First-principles data

| Compound | Symmetry | Case | Theory | Remark | Result |
|---|---|---|---|---|---|
| Ta | Im-3m | jump of one solute In atom into a neighboring Ta vacancy, 2.86 Å jump with fractional vector 0.5, 0.5, 0.5 | PBEsol | not checked against measurements | migration barrier 0.72 eV |
| amorphous In-Ga-Zn-O (In:Ga:Zn = 5:1:3) | - | In atom (bonded to 6 O; 2.70 Å from the defect) at interstitial H (charge +1; as a hydroxyl; nearest metals Zn at 2.3 Å, In at 2.6 Å, In at 2.7 Å, In at 2.7 Å and Zn at 3.0 Å) | r²SCAN | not checked against measurements; a learned potential made the glass; without the cell's charged background, about 0.2 eV higher per unit of positive charge; with the core hole its sign may differ | In 1s XPS binding energy shift (initial-state approximation) referenced to the mean of all In sites in the defect-free film -0.24 eV; defect-induced initial-state shift in the In 1s binding energy of the same atom 0.41 eV |
| B$_{2}$H$_{6}$ on a (2×1)-O overlayer at threefold hollows on Mo(110), θ_O = 1/2 ML | - | coverage 0.89 per nm², intact | r2SCAN+rVV10 | at best metastable, as a reacted form is lower in r2SCAN+rVV10 | shortest bond length between an H atom of the adsorbate and an Mo atom of the surface 2.13 angstrom; largest B-H bond length change, adsorbed minus free molecule 0.037 angstrom |
| Ru (10$\bar{1}$0), bare | - | reaction SiMe3(NMe2) → SiMe3* + NMe2* (SiMe3(NMe2) = (dimethylamino)trimethylsilane), 0.92 nm² cell | r2SCAN+rVV10 | r2SCAN+rVV10's magnetism here may be an artefact | Bader charge of the reacting Ru atom at the transition state 0.01 e; Bader charge of the reacting Si atom at the transition state 2.42 e; Bader charge of the reacting N atom at the transition state -1.23 e |
| SiH2(NEt2)2 adsorbed on bare α-quartz SiO2(0001), closed by siloxane bridges | - | coverage 0.70 per nm², intact | RPBE-D3//r2SCAN+rVV10 | not checked against measurements | ΔE$_{ads}$ (negative means binding) -0.61 eV |
| low-density amorphous InGaZnO$_{4}$ (5.53 g/cm³) | - | O atom (bonded to 1 In, 1 Ga and 1 Zn; 2.44 Å from the defect) at an O vacancy holding one H (charge -1; as H on metal; the missing O was bonded to 1 Ga and 2 Zn; nearest metals Ga at 1.6 Å, Zn at 2.4 Å, Zn at 2.8 Å, Zn at 3.3 Å and Ga at 3.3 Å) | HSE06 on r2SCAN geometries | such values missed their lab check; a learned potential made the glass; metals trap two of the electrons, and in HSE06 such forms are almost never as stable as charge +1 | ¹⁷O C_Q 4.58 MHz |
| amorphous Al2O3 with 7.2 OH per nm² | - | reaction Hf(OtBu)4 → Hf(OtBu)3* + OtBu* (Hf(OtBu)4 = tetrakis(tert-butoxo)hafnium), 2.22 nm² cell | optB88-vdW//r2SCAN+rVV10 | r2SCAN+rVV10 missed its lab check on barriers; one patch of a glass that a learned potential made; the saddle may be that of another motion; the slab has a lower form | transition-state energy relative to the separated reactants -1.38 eV |
| tricarbonyl(2,3-dimethylbutadiene)ruthenium adsorbed on hydroxylated monoclinic ZrO2(-111), with 4.5 bridging OH per nm² | - | coverage 0.75 per nm², intact | r2SCAN+rVV10 | not checked against measurements | ΔE$_{ads}$ (negative means binding) -0.95 eV |
| bond scission in adsorbed SiI$_{3}$OC(CH$_{3}$)(CHC(CH$_{3}$)(O)) yielding the adsorbates SiI$_{2}$OC(CH$_{3}$)(CHC(CH$_{3}$)(O)) and I on the Si-terminated (011) facet of IrSi (cell edges b < a < c) | - | - | rev-vdW-DF2 | this method missed its lab check; a lower, chelated state may have been missed; the barrier may be too low, as DFT didn't follow the whole path | E$_{TS}$ − E$_{IS}$, with the adsorbed reactant as initial state 0.35 eV |
| stepped silicon (001)-(2×1) surface, nonrebonded SB edge structure, all other surface sites capped by H | - | reaction AsH2* + H* → AsH* + H2(g) (elimination from an adsorbed fragment; the group's H leaves with the other site's H, and its As atom bonds to that site) at two neighbouring atoms of a step's edge (Si-AsH2 and Si-H), 4.73 nm² cell | RPBE//r2SCAN+rVV10 | not checked against measurements | E$_{act}$, measured from the start of the reaction coordinate 1.91 eV; reverse barrier height with respect to the products in their adsorbed state 1.22 eV |
| gaseous CoOCp(CO) | - | - | ωB97M-V//ωB97X-D3(BJ) | the singlet is spin-contaminated, so the true gap may be twice this; a species has a lower, rearranged form | S–T gap (E$_{singlet}$ − E$_{triplet}$) 22.8 kJ mol⁻¹ |
| [Ca(H$_{2}$O)$_{9}$]²⁺ + C$_{6}$H$_{4}$O$_{2}$²⁻ = [Ca(C$_{6}$H$_{4}$O$_{2}$)(H$_{2}$O)$_{6}$] + 3 H$_{2}$O (aqueous) | - | ligand, in any protonation state: catecholate | PBE0-D3(BJ)/SMD//B3LYP-D4 with no outer waters | the same calculation in ωB97M-V/SMD missed its lab check; the method's mean absolute error on like measurements is 8.8 log units | log stability constant (log₁₀ K) at 25 °C 18.9 |
| boron-doped InAs (F-43m) with a dopant concentration of 5.6×10²⁰ atoms/cm³ (3.12% of the indium replaced) | - | periodic array of neutral dopants, at the undoped r2SCAN+rVV10 lattice, no spin-orbit coupling | r²SCAN | the same calculation in HSE06 missed its lab check | calculated dopant-induced band-gap change ΔE$_{g}$ between host-derived band edges -0.114 eV |
| the reaction Ni(CH3CH(CH2)NC(CH3)NCH(CH3)CH3)(iPr-amd)* → Ni(iPr-amd)* + CH3CH(CH2)NC(CH3)NCH(CH3)CH3* on Al/Ni-terminated NiAl(110) | - | iPr-amd: N,N'-diisopropylacetamidinate | optB88-vdW//rev-vdW-DF2 | this method puts whole depositions too far uphill | reaction energy relative to isolated adsorbed species, without coadsorbate interactions -0.14 eV |
| zirconium boride | No. 191 | Cu diffusion by exchange with a vacancy, on Zr's site, paired with a vacancy of Zr | RPBE on r2SCAN geometries | the same calculation in r2SCAN missed its lab check; may not be converged with the cell's size; an upper bound | diffusion activation energy at constant vacancy concentration 4.14 eV |
| dissociation of adsorbed HCO into adsorbed CH and adsorbed O on the Si-terminated (021) surface of C49-TiSi$_{2}$ (indexed with a < c < b) | - | - | RPBE//rev-vdW-DF2 | - | E$_{TS}$ − E$_{IS}$, with the adsorbed reactant as initial state 0.50 eV |
| two-atom system of uncharged Cu and Se in free space | - | lowest electronic state found, relative to the separate atoms | scalar-relativistic MP2 | not checked against measurements | pair interaction energy at an interatomic distance of 0.25 Å 10068.8 eV; pair interaction energy at an interatomic distance of 0.8 Å 291.5 eV; pair interaction energy at an interatomic distance of 0.9 Å 166.2 eV; pair interaction energy at an interatomic distance of 1 Å 97.88 eV; pair interaction energy at an interatomic distance of 1.1 Å 59.20 eV; pair interaction energy at an interatomic distance of 1.2 Å 35.81 eV |
| the gas-phase dissociative electron attachment e⁻ + SMe → H2CS + H⁻ | - | parent molecule: methanethiyl radical | PBE0-D3(BJ)//ωB97X-D3(BJ) | not checked against measurements | 0 K thermochemical limit for the reaction 1.74 eV |
| the gas-phase dissociation Hacac → acac + H | - | parent molecule: acetylacetone (enol), acac: the neutral radical of the acetylacetonato ligand | CCSD(T)//ωB97X-D3(BJ) | not checked against measurements | D_0 4.05 eV |
| amorphous oxide of In and Zn in the atomic ratio 1:1 | - | O atom (bonded to 1 In and 3 Zn; 3.02 Å from the defect) at an O vacancy (charge +2; the missing O was bonded to 1 In and 3 Zn; nearest metals Zn at 1.9 Å, In at 2.1 Å, Zn at 2.2 Å, Zn at 3.1 Å and Zn at 3.2 Å) | LAK on r2SCAN geometries | such values missed their lab check; a learned potential made the glass | ¹⁷O C_Q 1.41 MHz |
| Si-doped t-ZrO$_{2}$ (P42/nmc) with 3.12% cation substitution and 3.12% of O sites vacant, the vacancies left uncompensated | - | stress-free, one quasi-random Zr31SiO62 cell | HSE06 | the same calculation in r2SCAN+rVV10 missed its lab check | orientationally averaged static dielectric constant, clamped cell 42.7; smallest principal value of ε$_{r}$^S (static) 20.8; intermediate principal static dielectric constant (strain-clamped) 52.9; largest principal low-frequency dielectric constant, clamped (fixed strain) 54.2 |
| W (110), bare | - | MoCl5 adsorbed on a full inhibitor layer of ethanethiol (bound by EtSH → C2H5S* + ½ H2; 6.1 per nm²), 1.48 nm² cell, gas at 10 Pa | transition-state theory on rev-vdW-DF2//r2SCAN+rVV10 | not checked against measurements; each molecule is taken to wait as the bound ion; the adsorbed precursor is ionized, so this holds only at about one per cell; with estimated vibrations | log10(θ) at adsorption-desorption equilibrium for the intact molecule, 400 °C, reactions ignored -3.5 |
| Ruddlesden-Popper phase Sr$_{2}$TiO$_{4}$ | - | (001) film at +3% biaxial strain, space group Aea2 | LDA | not checked against measurements; functionals give different space groups | strain energy E$_{strain}$ relative to the zero-stress cell 134.8 meV per formula unit; mean in-plane stress (positive for tension) 6.5 GPa |
| gaseous NbH((CH3)3CNH)(N(CH3)2)3 | - | - | ωB97X-D3(BJ) | - | dipole moment 1.88 D |